Simulation summary

Within HSE06, an O atom (bonded to 1 Ga at 1.89 Å, 2 Zn at 2.00 to 2.02 Å and 1 Hf at 2.32 Å; 2.8 Å from the defect's centre; 0.6 Å into the amorphous InGaZn4O7 from the interface) at an O vacancy with 2 N in place of 2 O beside it (charge 0; 1.1 Å into the amorphous InGaZn4O7 from the interface) in a stack of amorphous HfO2 on amorphous InGaZn4O7 (remark: one small model of the interface; includes a wider rearrangement of the stack) is found to have an IAO partial charge on O in the ground state of -1.08 e.
Within HSE06, an O atom (bonded to 1 O at 1.42 Å and 2 In at 2.20 to 2.22 Å; 3.6 Å from the defect's centre; 3.1 Å into the amorphous In2O3 from the interface) at an In vacancy with added 3 H (charge +6; 3.0 Å into the amorphous In2O3 from the interface) in a stack of amorphous HfO2 on an amorphous In2O3 substrate (remark: one small model of the interface; includes a wider rearrangement of the stack; an unsure alignment) is found to have an IAO partial charge on O in the ground state of -0.41 e.
An O atom (bonded to 3 Hf at 1.98 to 2.15 Å; 5.1 Å from the defect's centre; 3.3 Å into the amorphous HfO2 from the interface) at a Se vacancy with added 2 F (charge 0; 1.3 Å into the monolayer WSe2 from the interface) in a stack of amorphous HfO2 film on a monolayer of WSe2 was studied in HSE06 on HSE06+D3(BJ) geometries (remark: one small model of the interface), where its IAO partial charge on O in the ground state equals -0.78 e.
Within HSE06, an O atom (bonded to 1 H at 0.97 Å, 1 Zn at 2.00 Å, 1 In at 2.13 Å and 1 Hf at 2.37 Å; bonded to the added H; 0.1 Å into the amorphous InGa3Zn2O8 from the interface) at a Ga vacancy with added 3 H (charge +3; spin moment 1 μB; 2.4 Å into the amorphous InGa3Zn2O8 from the interface) in a stack of amorphous HfO2 on an amorphous InGa3Zn2O8 substrate (remark: one small model of the interface; includes a wider rearrangement of the stack; an unsure alignment; atoms move off their sites) is found to have an IAO partial charge on O in the ground state of -0.87 e.
An O atom (bonded to 2 Si at 1.65 to 1.67 Å with an angle of 138°; 2.4 Å from the defect's centre; 0.1 Å into the Si0.75Ge0.25 from the Si0.75Ge0.25/SiO2 interface at the channel's upper face) at a Si dangling bond (backed by one Ge, one O and one Si) with added Br (charge 0; 0.2 Å into the Si0.75Ge0.25 from the Si0.75Ge0.25/SiO2 interface at the channel's upper face) in a stack of HfO2/SiO2 on Si0.75Ge0.25(001) strained to Si was studied in HSE06 (remark: one small model of the interface; the alloy is an ordered stand-in), where its IAO partial charge on O in the ground state equals -0.88 e.
Within HSE06, an O atom (bonded to 2 Si at 1.60 to 1.62 Å with an angle of 123°; 5.4 Å from the defect's centre; 3.3 Å into the amorphous SiO2 from the other interface) at interstitial H (charge -1; 3.5 Å into the amorphous SiO2 from the interface) in a stack of (11-20) 4H-SiC with a nitrided SiO2 dielectric (remark: one small model of the interface) is found to have an IAO partial charge on O in the ground state of -0.93 e.
An O atom (bonded to 3 Ga at 1.84 to 1.96 Å; 5.1 Å into the β-Ga2O3 from the interface) in a stack of amorphous SiO2 on β-Ga2O3(001) was studied in HSE06 (remark: one small model of the interface), where its IAO partial charge on O in the ground state equals -0.77 e.
Within HSE06, an added O atom (bonded to 1 O at 1.41 Å, 1 Zn at 2.01 Å and 1 In at 2.33 Å; 6.2 Å into the amorphous InGaZnO4 from the interface) at interstitial O (charge +2; 6.2 Å into the amorphous InGaZnO4 from the interface) in a stack of amorphous SiO2 on an amorphous InGaZnO4 substrate (remark: one small model of the interface; includes a wider rearrangement of the stack; an unsure alignment; atoms move off their sites) is found to have an IAO partial charge on O in the ground state of -0.55 e.
An O atom (bonded to 2 Si at 1.61 to 1.62 Å with an angle of 141°; 2.0 Å from the defect's centre; 1.8 Å into the amorphous SiO2 from the interface) at a Si dangling bond (backed by two O and one Si) with added F (charge 0; 1.7 Å into the amorphous SiO2 from the interface) in a stack of SiO2 on Si(110) was studied in HSE06 (remark: one small model of the interface), where its IAO partial charge on O in the ground state equals -0.91 e.
Within HSE06, an O atom (bonded to 4 Hf at 2.16 to 2.30 Å; 3.1 Å from the defect's centre; 5.2 Å into the monoclinic HfO2 from the interface) at interstitial H (charge +1; 5.6 Å into the monoclinic HfO2 from the interface) in a stack of m-HfO2(001)/a-SiO2 heterostructure (remark: one small model of the interface) is found to have an IAO partial charge on O in the ground state of -0.80 e.
An O atom (bonded to 4 Hf at 2.09 to 2.69 Å; 2.7 Å from the defect's centre; 3.4 Å into the amorphous HfO2 from the interface) at an O dangling bond (backed by one Hf) (charge -1; 2.0 Å into the amorphous HfO2 from the interface) in a stack of amorphous HfO2 on monolayer WS2 was studied in HSE06 on HSE06+D3(BJ) geometries (remark: one small model of the interface), where its IAO partial charge on O in the ground state equals -0.80 e.
Within HSE06, an O atom (bonded to 2 Si at 1.59 to 1.67 Å with an angle of 138°; 1.6 Å from the defect's centre; 0.1 Å into the Si from the Si/SiO2 interface at the channel's lower face) at a Si dangling bond (backed by two Si and one O) (charge +1; 1.0 Å into the Si from the Si/SiO2 interface at the channel's lower face) in a stack of Si(001)/SiO2/Hf0.5Zr0.5O2 stack (remark: one small model of the interface) is found to have an IAO partial charge on O in the ground state of -0.86 e.
Within HSE06, an O atom (bonded to 1 N at 1.48 Å and 2 Hf at 2.35 to 2.40 Å; 1.5 Å from the defect's centre; 0.4 Å into the amorphous HfO2 from the interface at the N face (000-1) of GaN) at an N dangling bond (backed by three Ga) (charge +1; 0.9 Å into the GaN from the interface at the N face (000-1) of GaN) in a stack of HfO2 on (0001)-oriented GaN (remark: one small model of the interface; the defect has rebonded away from its first site) is found to have an IAO partial charge on O in the ground state of -0.56 e.